When Ta3Ga7 (C2/m) is calculated with r2SCAN, the nearest neighbours (Ta–Ga) is 2.66 Å and the nearest neighbours (Ga–Ga) is 2.67 Å.
We ran r2SCAN on ZnCuY₃ (Cmcm, no. 63) (remark: metallic, and in good metals electrons carry most of the heat) and found that its bulk over shear modulus is 1.77, its longitudinal sound speed is 4.39 km/s, its transverse sound speed is 2.49 km/s, its mean sound speed is 2.77 km/s, its Debye temperature is 285 K and its minimum lattice thermal conductivity is 0.62 W/(m K).
We ran r2SCAN on RuMn₂Cr (Fm-3m, no. 225) and found that its interband ε2 (0.5 eV) is 38, its interband ε2 (0.75 eV) is 27, its interband ε2 (1 eV) is 34, its interband ε2 (1.25 eV) is 31, its interband ε2 (1.5 eV) is 39 and its interband ε2 (2 eV) is 17.
We ran r2SCAN+SOC on C₂₄H₂₄CuN₆O₁₄S₂ (P-1, no. 2) and found that its orbital moments (spins along [1 −0.21 −0.78], Cu) is 0.021 μB and its orbital moments (spins along [1 −0.41 0.81], Cu) is 0.021 μB.
When Mg₃Fe₃P₄O₁₆ (P1, no. 1) is calculated with r2SCAN+U, the electron density of states mass is 6.4 m_e, the effective density of conduction states at 300 K is 4e+20 per cm³, the distance to the next conduction band of its spin is 0.01 eV, the distance to the conduction bottom of the other spin is 0.01 eV, the hole density of states mass is 18 m_e and the effective density of valence states at 300 K is 1.9e+21 per cm³.
We ran r2SCAN on SnCuPt₂ (P4/mmm, no. 123) and found that its reflectance (450 nm) is 51 %, its reflectance (550 nm) is 55 %, its reflectance (633 nm) is 54 % and its reflectance (650 nm) is 54 %.
We ran r2SCAN on Rh₄CoTi₅ (P4/mmm, no. 123) and found that its shear modulus is 64.1 GPa, its Young's modulus is 172 GPa, its Poisson ratio is 0.34, its density is 8.14 g/cm³, its hydrostatic bulk modulus is 185 GPa and its universal anisotropy index is 0.06.
When K3Os2P3 (P21/m) is calculated with r2SCAN, the nearest neighbours (Os–P) is 2.27 Å and the nearest neighbours (K–P) is 3.09 Å.
We ran r2SCAN on Al₃GaW₃Ge₂ (C2, no. 5) and found that its states at Fermi level with spin-orbit coupling is 0.28 per eV per atom.
We ran r2SCAN on Ca₄SrS₅ (C2/m, no. 12) and found that its bulk over shear modulus is 1.44, its longitudinal sound speed is 6.34 km/s, its transverse sound speed is 3.81 km/s, its mean sound speed is 4.21 km/s, its Debye temperature is 435 K and its minimum lattice thermal conductivity is 0.93 W/(m K).
When InAu₃Ca₃ (C2/m, no. 12) is calculated with r2SCAN, the resistivity times mean free path along worst axis is 34.6 ×10⁻¹⁶ Ω m².
When In₃Au₄Sb₃ (P3m1, no. 156) is calculated with r2SCAN, the shear modulus is 12.0 GPa, the Young's modulus is 34.2 GPa, the Poisson ratio is 0.43, the density is 10.3 g/cm³, the hydrostatic bulk modulus is 78.2 GPa and the universal anisotropy index is 2.3.